DFT results

## AgCu$_6$Ga in No. 38
DFT-r2SCAN results
mean density of states in a window of roughly ±0.4 eV centred on E$_F$: 0.258 states/eV per atom

## La8Si5As in I-4, neutral La vacancy (site 2 of 2), 28-atom cell
DFT-HSE06 results
remark: doubtful: the average over energy may be far from the value at the Fermi level itself, and can even change the other way
mean density of states in a window of roughly ±0.4 eV centred on E$_F$: 0.400 states/eV per atom

## Mg$_2$IrCu$_3$ in No. 166, neutral Ir antisite on the Mg site, 24-atom cell
vdW-DF2 results
mean density of states in a window of roughly ±0.4 eV centred on E$_F$: 0.473 states/eV per atom

## ScMnAsO in P4/nmm, neutral Mn vacancy, 32-atom cell
DFT-PBEsol results
mean density of states in a window of roughly ±0.4 eV centred on E$_F$: 0.391 states/eV per atom
spin polarisation of the electronic states near the Fermi level: -14.44 %
maximum local spin moment: 2.011 Bohr magnetons

## A15 Mo$_3$Pt
SOGGA results
mean density of states in a window of roughly ±0.4 eV centred on E$_F$: 0.945 states/eV per atom

## Ti$_3$Co$_5$B$_2$ in No. 127, neutral Ti vacancy (8-fold site), 40-atom cell
HISS results
mean density of states in a window of roughly ±0.4 eV centred on E$_F$: 0.274 states/eV per atom

## Ba$_4$RhO$_6$ in No. 139
DFT-PBEsol results
mean density of states in a window of roughly ±0.4 eV centred on E$_F$: 0.359 states/eV per atom

## ZrNiSi in Imm2, Hf substituting for Zr (site 1 of 2), 1 in 8
TM results
mean density of states in a window of roughly ±0.4 eV centred on E$_F$: 0.574 states/eV per atom